Simulation summary

| crystal | space group | functional | volume [Å³ per atom] |
|---|---|---|---|
| PdPt3Se3Te5 | R3 | DFT-LDA | 22 |